Simulation summary

α-cristobalite SiO2(101) with 4.9 single silanols per nm², band of the O-H stretch of hydrogen-bonded OH bonded to Si (one mode per cell) at the reacting site before the step O-HfCl3* + NH3 → O-HfCl2(NH2)* + HCl (earlier: HfCl4 binds at O-H and loses Cl as HCl), 1.6 nm² cell by DFT-PBEsol (remark: not checked against measurements) => IIR per cell (E ⊥ surface) 140 km/mol
hexagonal lanthana, Ti dopant on a La site, net spin 1 μB at charge 0 and 0 μB at charge -1, in a metastable form at charge 0 by DFT-r2SCAN (remark: the spin is unsure; one vibration describes it poorly; the host also self-traps holes; such values missed their lab check) => emission linewidth at 0 K for hole capture by the -1 charge state 0.37 eV